With r2SCAN meta-GGA, we obtain for Sn₂TlCsTe₆ (P1) (temperature: 200) a lattice thermal conductivity in its best direction at 200 K by the Boltzmann equation in r2SCAN of 0.35 W/(m K), a mean lattice thermal conductivity with one isotope of each element at 200 K by the Boltzmann equation in r2SCAN of 0.34 W/(m K), a share of the heat-carrying phonons' scattering that is by four-phonon collisions at 200 K by the Boltzmann equation in r2SCAN of 16 %, a free path beyond which half of the heat is carried at 200 K by the Boltzmann equation in r2SCAN of 13.3 nm, a lattice thermal conductivity along a at 200 K by the Boltzmann equation in r2SCAN of 0.33 W/(m K) and a lattice thermal conductivity along b at 200 K by the Boltzmann equation in r2SCAN of 0.34 W/(m K).